Q: What does r²SCAN+rVV10 give for Bi$_{4}$As$_{3}$Se [Pm]?
A: The density of states at the Fermi level is 0.36 per eV per atom.

Q: What does r²SCAN+rVV10 give for Rb2U2VSe6 [C2/m]?
A: The density of states at the Fermi level is 0.19 per eV per atom.

Task: estimate the r²SCAN result for Sr2Rh4ZnGa3 [P-4m2].
Answer: density of states at the Fermi level 0.37 per eV per atom

Task: estimate the r²SCAN result for Y3Cu2Au [P4/mmm].
Answer: density of states at the Fermi level 0.53 per eV per atom

Q: What does r²SCAN give for HfTi2Ni4As4 [Pm]?
A: The density of states at the Fermi level is 0.21 per eV per atom.

Task: estimate the r²SCAN result for BaCu3Zn2 [P6/mmm].
Answer: density of states at the Fermi level 0.43 per eV per atom

Q: What does r²SCAN give for Ca2Rh5Ga4 [Fmmm]?
A: The density of states at the Fermi level is 0.55 per eV per atom.

Task: estimate the r²SCAN result for MgPd8Au2 [C2/m].
Answer: density of states at the Fermi level 0.98 per eV per atom